Calculated properties

transition-state theory on r²SCAN+rVV10 run on β-Si3N4(0001) with 6.0 × 10¹⁴ Si-H and 6.0 × 10¹⁴ NH cm⁻², etch step (*N)2(*NH)SiH + HF(g) → (*N)(*NH)SiHF + *NH (HF breaking the Si-N back bond (to *N)), 1.50 nm² slab model (remark: this method missed its lab check on barriers) finished: log10 of the elementary-step rate per free surface site in s⁻¹ from the gas at p = 1 Torr and T = 25 °C = -6.4, log10 of the elementary-step rate per free surface site in s⁻¹ from the gas at p = 1 Torr and T = 250 °C = -2.8, log10 of the elementary-step rate per free surface site in s⁻¹ from the gas at p = 1 Torr and T = 600 °C = -0.9, log10 of the forward rate constant (s⁻¹) at 25 °C, starting from the adsorbed reactant = -4.6, log10 of the forward rate constant (s⁻¹) at 250 °C, starting from the adsorbed reactant = 2.4, log10 of the forward rate constant (s⁻¹) at 600 °C, starting from the adsorbed reactant = 6.1
DFT-r2SCAN run on AlN, C substitutional on Al (C(Al)), N↑ − N↓ equivalent to 1 μB at q = 0 and 0 μB at q = -1 (remark: such energies were too low in their lab check) finished: vertical optical transition energy for electron ionization at q = -1 = 3.13 eV, vertical optical emission energy, defect to valence band, charge -1 before capture = 1.77 eV
PBEsol ΔSCF on r²SCAN+rVV10 geometries run on clean rutile TiO2(110), surface O atom (bonded to Mo of the adsorbate; 2.1 Å above the adsorbate-free surface's top heavy atom) beside reacted MoF6 (split into F4MoO (with O from the slab, on O and Ti) and 2 × F (on Ti)), areal coverage of 0.87 per square nanometer (remark: its lab check passed, but had no case like this; other products may be lower) finished: O 1s BE (vs. E_vac of the adsorbate-free surface, one-point calibration to experiment) = 536.49 eV, O 1s BE shift from the substrate signal = 0.37 eV
binary-encounter-Bethe (BEB) theory on Hartree-Fock orbitals with an ωB97M-V threshold run on gaseous MgH(NiPr2), name: (diisopropylamido)hydridomagnesium (remark: not checked against measurements) finished: Maxwell-averaged electron ionisation rate coefficient ⟨σv⟩ at Te = 2 eV = 9.1e-16 m³/s, Maxwell-averaged electron ionisation rate coefficient ⟨σv⟩ at Te = 3 eV = 5.6e-15 m³/s, Maxwell-averaged electron ionisation rate coefficient ⟨σv⟩ at Te = 5 eV = 3.1e-14 m³/s, Maxwell-averaged electron ionisation rate coefficient ⟨σv⟩ at Te = 10 eV = 1.5e-13 m³/s
rev-vdW-DF2 run on reaction AlI* → Al* + I* on Al-terminated Al3Ta(110) precovered with 17.2 Al per nm², lateral cell area: 1.4 nm² (remark: the surface itself rearranges) finished: stretched Al-I bond length in the TS geometry (bond breaking) = 3.46 Å, TS imaginary mode frequency with a frozen slab (absolute value) = 63 cm⁻¹, net QTAIM charge on the adsorbate in the transition state = -0.50 e, ZPE correction to the forward barrier = -0.02 eV
ωB97M-V/SMD//B3LYP-D4 run on the aqueous cleavage of the Si-O bond of Si(OH)F2-OSi(OH)3 (a cluster model of SiO2) by two HF, 3 further explicit waters, etchant at 1 mol/L, its parts already together, associative path (remark: this method missed its lab check) finished: electronic complexation energy (reactant complex minus separated reactants) = -55.1 kJ mol⁻¹, electronic energy of the first saddle point (Si–F bond formation) measured from the separated reactants = -39.3 kJ mol⁻¹, electronic energy of the first intermediate (adduct) relative to the separated reactants = -65.1 kJ mol⁻¹, electronic energy of the transition state involving 3 hydrogen transfers (TS2) referenced to the infinitely separated reactants = -54.1 kJ mol⁻¹, electronic energy of the second reaction intermediate (adduct) measured from the reactants at infinite separation = -66.1 kJ mol⁻¹, E_rel(TS3) vs. separated reactants, Si-F forming, one H transferred = -55.7 kJ mol⁻¹
RPBE ΔSCF on r²SCAN+rVV10 geometries run on Ru(0001)-(2×2) with 0.25 ML of O in hcp sites, F atom (bonded to Ti; one of 2 alike) of intact adsorbed TiF4, areal coverage of 0.99 per square nanometer (remark: its lab check passed, but had no case like this; a bond of the surface opens) finished: F 1s binding energy (referenced to the Fermi level, calibrated to one measured line) = 683.51 eV
ωB97M-V//ωB97X-D3(BJ) run on the gas-phase dissociation GaCl2(hmds)⁺ → GaCl2⁺ + hmds, hmds: bis(trimethylsilyl)amido (remark: not checked against measurements) finished: ΔE_diss(0 K) = 3.63 eV